DFT results

compound; space group; system; theory; σ_BEEF-vdW(ΔE_ads(S)) [eV]
ε-Ag3Sn; Pmmn; (001) surface; the study of adsorption in BEEF-vdW (on RPBE's structures); 0.13
IrPd20AgGe8Te6(001) slab; Cm; slab: large; the study of adsorption in BEEF-vdW (on RPBE's structures); 0.14
Ag3Sb(001) slab; Pmmn; slab: large; the study of adsorption in BEEF-vdW (on RPBE's structures); 0.18
Pd21PtGe8Te6(001) slab; Cm; slab: large; the study of adsorption in BEEF-vdW (on RPBE's structures); 0.24